First-principles data

With r²SCAN, we obtain for monoclinic Li2Eu2BiSb (#11) a rigidity modulus of 28.7 GPa and a Young's modulus of 68 GPa.

Calculations on hexagonal BaP2N4 (#182) with PBE yield a rigidity modulus of 84.6 GPa and a Young's modulus of 212 GPa.

Calculations on orthorhombic BiIrSe (#31) with r²SCAN yield a rigidity modulus of 65 GPa and a Young's modulus of 166 GPa.

With r²SCAN, we obtain for orthorhombic Na2ZnH4 (#63) a rigidity modulus of 13.3 GPa and a Young's modulus of 34 GPa.

With r²SCAN, we obtain for hexagonal LaNiPt4 (#187) a rigidity modulus of 70 GPa and a Young's modulus of 188 GPa.

With r2SCAN+U, we obtain for monoclinic CrGeO4 (#12) a rigidity modulus of 131 GPa and a Young's modulus of 333 GPa.

Calculations on tetragonal CsAuO (#139) with r2SCAN+rVV10 yield a rigidity modulus of 11 GPa and a Young's modulus of 30 GPa.

Calculations on Cs2VO2(AsO4) (Pmc21) with r²SCAN yield a rigidity modulus of 13.5 GPa and a Young's modulus of 34 GPa.

Calculations on hexagonal Y2ReOs3 (#194) with PBE yield a rigidity modulus of 46.4 GPa.

With r2SCAN+rVV10, we obtain for trigonal CdPd2Te3 (#164) a rigidity modulus of 23 GPa and a Young's modulus of 60 GPa.

With r²SCAN, we obtain for monoclinic CdCrO3(SO4) (#4) a rigidity modulus of 11.8 GPa and a Young's modulus of 30 GPa.

Calculations on cubic CdPd3S4 (#223) with r²SCAN yield a rigidity modulus of 27 GPa and a Young's modulus of 75 GPa.